Simulation summary

With ωB97M-V//r2SCAN+rVV10, we obtain for BrF3 adsorbate on the (101) surface of α-cristobalite SiO2 with a single silanol coverage of 4.9 per nm² (coverage 0.61 × 10¹⁴ cm⁻², molecular state) (remark: the same calculation in r2SCAN+rVV10 missed its lab check) an adsorption energy (negative if bound) of -0.77 eV.
Calculations on the surface reaction CH2CHCH(CH2)O(ads) + O(ads) → CH2CH(O)CHCH(ads) + OH(ads) on Ir(111) with RPBE//rev-vdW-DF2 (remark: not checked against measurements) yield a reaction energy (each species adsorbed separately) of 0.33 eV.
Calculations on Cl on O's site in amorphous In-Ga-Zn oxide (In:Ga:Zn = 1:3:6) (at an O site originally bonded to Ga at 1.85 Å, Zn at 1.96 Å, Zn at 2.05 Å, In at 2.63 Å) with HSE06 (relaxed in HSE06) (remark: a learned potential made the glass; not checked against measurements; one site in one model) yield a transition level below conduction band (+1/-1) of -0.65 eV.
With RPBE//rev-vdW-DF2, we obtain for AlH(CH3)F* ⟶ Al(CH3)F* + H* at the Al-terminated (110) facet of γ-phase TiAl an activation barrier from the adsorbed reactant of 0.02 eV and an energy of the transition state relative to the gas-phase reactant of -1.23 eV.
Calculations on crystalline Ru(C6H4F3S)(C5H5) (crystalline molecular solid, P-1 symmetry, primitive-cell Z = 2) with rev-vdW-DF2 yield a mean Ru-C bond length of 2.186 Å, a shortest intermolecular C-H contact of 2.70 Å, a shortest intermolecular H-H contact of 2.21 Å, a shortest intermolecular F-H contact of 2.48 Å and a shortest intermolecular Ru-C contact of 4.14 Å.
With rev-vdW-DF2, we obtain for CH3CCHCCH* dissociation to CH2CCHCCH* + H* at the (321) surface of molybdenum a C-H distance in the transition state (breaking bond) of 1.52 Å, a magnitude of the transition state's imaginary frequency (rigid slab) of 989 cm-1, a net Bader charge on the adsorbate in the transition state of -1.88 e and a zero-point correction to the forward barrier of -0.13 eV.
Calculations on an In atom (with a share of the trapped electrons; neighbours O at 2.12, 2.12, 2.13 and 2.58 Å; nearest metal In at 2.73 Å; 4.97 Å from the defect) at interstitial H (charge -1; as a hydroxyl; nearest metals In at 2.7 Å, In at 2.8 Å, In at 2.9 Å, Ga at 2.9 Å and Ga at 2.9 Å) in amorphous In-Ga-Zn-O (In:Ga:Zn = 2:1:1) with HSE06 on r2SCAN geometries (remark: such values missed their lab check, which had only other elements; a learned potential made the glass; metals trap two of the electrons, and in HSE06 such forms are almost never as stable as charge +1; includes a lasting rearrangement of the glass) yield a quadrupole coupling C_Q of ¹¹⁵In of -160 MHz and a field-gradient asymmetry η of 0.73.
With r2SCAN on r2SCAN+rVV10 geometries, we obtain for an F atom (in F5W; bonded to W, and to Zr of the surface; F-W 2.08 Å, F-surface Zr 2.14 Å) of reacted WF6 (split into F5W (on O and Zr) and F (on Zr)) on clean (-111)-oriented monoclinic ZrO2 surface (surface coverage 0.75 nm⁻²) (remark: other products may be lower) a Bader charge of F (ground state) of -0.70 e, a Bader charge of F (with the core hole, counting its charge) of 0.00 e and an adsorbate's gain of Bader electrons with the core hole (which overstates the charge transfer) of 0.24.
With ωB97M-V//ωB97X-D3(BJ), we obtain for gas-phase cleavage of the parent ion BF2Br⁺ into the fragment ion BFBr⁺ and atomic F (remark: not checked against measurements) a dissociation energy at 0 K of 3.47 eV.
With LDA, we obtain for polar orthorhombic (Pca21) HfO2 with V on 3.12% of the cation sites and N on 1.56% of the anion sites (stress-free, one quasi-random Hf31VO63N cell, uniform polarization reversal with oxygen crossing the cation planes, through Pbcm) (remark: the same calculation in r2SCAN+rVV10 missed its lab check; real films switch at far lower fields) an intrinsic coercive field from the path's steepest slope (forward) of 17.8 MV/cm and an intrinsic coercive field from the path's steepest slope (backward) of 17.8 MV/cm.
Calculations on the reaction [C5H7O2]* + Ru(EtCp)2 → EtCp* + [C5H7O2]Ru(EtCp)* (Ru(EtCp)2 = bis(ethylcyclopentadienyl)ruthenium) at a full inhibitor layer of acetylacetone (enol) (bound by Hacac + OH* → C5H7O2* + H2O; 3.6 per nm²), less one molecule per cell, on a-Al2O3 with an OH site density of 7.2 sites/nm² (lateral cell area: 1.11 nm²) with r2SCAN+rVV10 (remark: not checked against measurements; from a constrained structure, not a true saddle; one patch of a glass that a learned potential made; the slab has a lower form) yield a transition-state energy (relative to the separated reactants) of 5.35 eV and an activation barrier (from the adsorbed state) of 6.11 eV.
Calculations on the gas-phase dissociative electron attachment e⁻ + SiMe3(vinyl) → SiMe3 + C2H3⁻ with ωB97M-V//ωB97X-D3(BJ) (remark: not checked against measurements) yield a thermochemical threshold energy at 0 K of 3.66 eV.
With r2SCAN ΔSCF on HSE06 geometries, we obtain for an O atom (bonded to 3 Al at 1.79 to 1.84 Å; 2.5 Å from the defect's centre; 5.2 Å into the amorphous Al2O3 from the interface) at an O vacancy (charge -2; 4.4 Å into the amorphous Al2O3 from the interface) in a stack of amorphous Al2O3/amorphous SiO2 heterostructure (remark: atoms' shifts narrowly missed their lab check; one small model of the interface; includes a wider rearrangement of the stack) a core-level O 1s binding-energy shift (relative to the same atom without the defect) of -1.11 eV.
With r2SCAN-D4//ωB97X-D3(BJ), we obtain for the gas-phase dissociative ionization e⁻ + Se(tBu)Cl → Se(tBu)⁺ + Cl + 2 e⁻ (remark: not checked against measurements) a thermochemical threshold energy at 0 K of 11.09 eV.
With rev-vdW-DF2, we obtain for CH2CHCHCCCH2(ads) on IrAl(110) with Al/Ir termination a zero-point energy change on adsorption of 0.07 eV, a net Bader charge on the adsorbate of -0.94 e, a work function change on adsorption (one adsorbate per 1.02 nm²) of -1.03 eV and a highest harmonic wavenumber of the adsorbate of 3090 cm-1.
With rev-vdW-DF2, we obtain for the reaction CHCN* → CH* + CN* on Co(0001) (remark: not checked against measurements) a reaction energy (each species adsorbed separately) of -0.37 eV.
Calculations on the three-layer (111) twin lamella in C (Fd-3m) (interface pair recurring every 49 Å) with TASK on r2SCAN geometries (remark: not checked against measurements; a shift away from the gap comes only from the repetition) yield a calculated band gap narrowing of -0.008 eV, a valence band edge relative to the perfect crystal's of 0.035 eV and a conduction band edge relative to the perfect crystal's of 0.043 eV.
With HSE06 on r2SCAN geometries, we obtain for an O atom (bonded to 2 Ga and 1 Zn at 1.86 to 1.96 Å) in amorphous InGaZnO4 of low density (5.53 g/cm³) (defect-free, quenched sample 4) (remark: such values missed their lab check; a learned potential made the glass) a quadrupole coupling C_Q of ¹⁷O of 5.74 MHz.
Calculations on polar orthorhombic (Pca21) Hf0.5Zr0.5O2 with Ga on 12.5% of the cation sites and Nb on 12.5% of the cation sites (0 GPa, Hf12Zr12Ga4Nb4O64 quasirandom supercell, single configuration, single domain, 1-axis on the long axis, 3-axis on the polarization vector as defined from cubic fluorite) with PBEsol (remark: not checked against measurements) yield an elastic constant C11 of 252 GPa, an elastic constant C22 of 342 GPa, an elastic constant C33 of 359 GPa, an elastic constant C23 of 119 GPa, an elastic constant C13 of 72 GPa and an elastic constant C12 of 90 GPa.
With ωB97M-V/C-PCM//B3LYP-D4 with no outer waters and a literature proton hydration energy, we obtain for the aqueous half-reaction [CuF3(H2O)]⁻ + e⁻ ⇌ [CuF3]²⁻ + H2O (remark: the same calculation in ωB97M-V/SMD missed its lab check) a standard reduction potential vs SHE of -0.50 V.
With ωB97M-V//ωB97X-D3(BJ), we obtain for the gas-phase dissociation TaCl4(OEt)⁺ → TaCl3(OEt) + Cl⁺ (remark: not checked against measurements) a dissociation energy at 0 K of 7.09 eV.
With LAK on r2SCAN geometries, we obtain for an H atom (neighbours Ga at 1.64 Å (which has 3 O), In at 1.92 Å (5 O); nearest O at 2.66 and 2.77 Å) at an O vacancy holding one H (charge +1; as H on metal; the missing O was bonded to 2 In and 1 Ga; nearest metals Ga at 1.6 Å, In at 2.1 Å, In at 2.9 Å, In at 3.1 Å and Ga at 3.2 Å) in amorphous In-Ga-Zn oxide (In:Ga:Zn = 4:2:3) (remark: such values missed their lab check, which had only other elements; a learned potential made the glass) a quadrupole coupling C_Q of ²H of 0.079 MHz and a field-gradient asymmetry η of 0.21.
With r2SCAN-D4/SMD//B3LYP-D4 with no outer waters, we obtain for the ligand exchange [WO(C6H4O2)(OH)2(H2O)] + C6H6O2 → [WO(C6H4O2)(C6H5O2)(OH)] + 2 H2O in water (ligand, in any protonation state: catecholate) (remark: not checked against measurements, and ωB97M-V/SMD's mean absolute error on binding constants is 8.1 log units) a log10 of the equilibrium constant at 25 °C of 0.3.
Calculations on a surface Ru atom (bonded to 9 Ru, and to Mo of the adsorbate; 0.1 Å above the adsorbate-free surface's top heavy atom; one of 2 alike) beside the adsorbed product of the step MoCl3* → MoCl2* + Cl* (earlier: MoCl5 dissociates at its bond to Cl, then the fragment gives Cl to the face) on bare Ru(0001) (coverage 0.99 per nm²) with PBEsol ΔSCF on r2SCAN+rVV10 geometries (remark: its lab check passed, but had no case like this; the product may have lower forms) yield a core-level Ru 3d5/2 binding energy (from the Fermi level, calibrated to one measured line) of 279.88 eV and a core-level Ru 3d5/2 binding-energy shift (relative to the substrate's own line) of -0.11 eV.